## AgCo (space group R-3m, No. 166), ferromagnetic configuration
mBEEF results
magnetic moment: 0.9 μB/atom

## SnCu6 (space group R-3m, No. 166), +2.25% (10-10) biaxial strain, out-of-plane dimension fixed
r²SCAN results
mean distance to the nearest neighbour: 2.484 Å
shortest distance from Sn to its first shell of neighbours: 2.636 Å
longest distance from Sn to its first shell of neighbours: 2.671 Å

## PbHgCu2S2Se2 (space group Fmm2, No. 42)
r²SCAN results
density: 6.589 g/cm³
mean distance to the nearest neighbour: 2.404 Å
lattice constant a: 8.123 Å
lattice constant b: 8.174 Å
lattice constant c: 11.49 Å
mean distance from the Pb site to its 4 nearest neighbours: 2.667 Å

## TaMoS4 (space group P-6m2, No. 187)
LDA results
theoretical band gap: 0.0 eV

## In4PdNi2 (space group R-3m, No. 166)
AM05 results
formation energy: -0.1 eV/atom

## YbMn2Ga2 (space group I4/mmm)
r²SCAN results
remark: not the ground state; doubtful
formation energy: -0.4 eV/atom

## Sc2Si4O11 (space group P-1, No. 2)
LDA results
theoretical smallest direct gap: 3.966 eV

## Zr2SiC (space group P63/mmc, No. 194), +0.5% equibiaxial strain in (0001)
r²SCAN results
density of states within about 0.2 eV of the Fermi level: 0.370 states/eV per atom
energy relative to the unstrained cell: 0.757 meV/atom
mean in-plane stress, positive in tension: 1.360 GPa

## RhCaC (space group P42/mmc, No. 131)
SevenNet-l3i5 (machine-learned potential) results
remark: doubtful: it relaxed to a cell whose proportions differ from the given one's by over 8%
formation energy: -0.1 eV/atom

## Ti5CrN6 (space group C2/m)
SevenNet-0 (machine-learned potential) results
remark: not the ground state
shear modulus (Hill average): 105.7 GPa
Young's modulus (Hill average): 278.7 GPa
Poisson's ratio (Hill average): 0.318
longitudinal speed of sound in a polycrystal: 8.497 km/s
transverse speed of sound in a polycrystal: 4.393 km/s
elastic Debye temperature: 691.8 K

## WTiS2Se2 (space group P-3m1, No. 164)
GFN1-xTB (tight binding) results
remark: doubtful: it relaxed to a cell whose proportions differ from the given one's by over 8%; without LO-TO splitting
highest zone-center phonon: 413 cm-1

## MoTa2O8 (space group Cmm2, No. 35), applied [010]–[001] shear of +6.75%
SCAN results
remark: doubtful: the cells may differ in a second way, such as a distortion that only some of them made, so their differences needn't come from the stated change
theoretical smallest direct gap: 1.889 eV

## Cr2GaNaO8 (space group C2/m, No. 12), +1.2% equibiaxial strain in (100)
AK13 results
theoretical smallest direct gap: 2.676 eV

## ZnRuY2C (space group P4/mmm, No. 123)
PET-OMat-S (machine-learned potential) results
remark: without LO-TO splitting
highest zone-center phonon: 700 cm-1

## Bi2Ba2O7 (space group C2/m, No. 12), -3.6% (010) biaxial strain, out-of-plane dimension fixed
r²SCAN results
energy relative to the unstrained cell: 24.63 meV/atom
mean in-plane stress, positive in tension: -5.099 GPa

## UCo4Sn (space group F-43m)
optB88-vdW results
formation energy: -0.1 eV/atom

## SiSn (space group P63mc, No. 186)
PET-OMAD-S (machine-learned potential) results
remark: without LO-TO splitting
highest zone-center phonon: 337 cm-1

## Ni2Ge2TeSe (space group P21, No. 4), same cell size and shape as Pt2Ge2TeSe
LDA results
density of states within about 0.4 eV of the Fermi level: 0.465 states/eV per atom

## CuZrGe (space group I4/mmm, No. 139)
r²SCAN results
density of states within about 0.2 eV of the Fermi level: 0.284 states/eV per atom

## CuScCaS3 (space group Cmcm, No. 63)
GGA-PBEsol results
volume: 18 Å³/atom

## Ir3CuAl4 (space group I4/mmm), I4/mmm order with 42% unlike pairs
WC results
remark: doubtful: it includes the strain energy of another functional's geometry
formation energy: -0.8 eV/atom

## PtK2Br6 (space group P4/mnc, No. 128)
LDA results
theoretical smallest direct gap: 1.287 eV

## C14H10Cl4FeO2S7 (space group P-1, No. 2)
rev-vdW-DF2+U results
magnetic moment: 0.1 μB/atom

## InGeSb (space group R3m, No. 160)
GGA-PBEsol results
lowest optical phonon at the zone centre (negative if imaginary): 62.70 cm⁻¹